According to DFT (r2SCAN), Ga₅Co₆Fe (Cmmm, No. 65) has a bulk modulus of 181 GPa.

According to DFT (r2SCAN), Ga₂ZnMg (P4/mmm, No. 123) has a bulk modulus of 64 GPa.

At the DFT-PBEsol level, Sc6GeSe5 (C2/m) shows a bulk modulus of 87 GPa.

According to DFT (r2SCAN), ScNdSi (I4/mmm, No. 139) has a bulk modulus of 72 GPa.

According to r2SCAN+rVV10, SbAsSe₃ (Pnma, No. 62) has a bulk modulus of 32 GPa.

At the DFT (r2SCAN) level, RuTiBiO₆ (P312, No. 149) shows a bulk modulus of 149 GPa.

According to r2SCAN+rVV10, Ba4Hf3O10 (I4/mmm) has a bulk modulus of 148 GPa.

At the r2SCAN+rVV10 level, InMgAgSe₃ (C222₁, No. 20) shows a bulk modulus of 52 GPa.